DFT results

AlN [P6_3mc], ordered alloy with carbon at a site fraction x = 1/8 on the aluminum sublattice, WZ structure, P3m1 Al7CN8 cell, charge state q = 0, tension ∥ [0001], other σij = 0 by r2SCAN meta-GGA (remark: not checked against measurements; run without spin, though a magnetic state lies lower at the highest stress; earlier instabilities weren't tested; the crystal gives way abruptly) -> theoretical tensile strength, taken at the first true-stress peak 25.0 GPa, engineering tensile strain at peak stress 8.4 %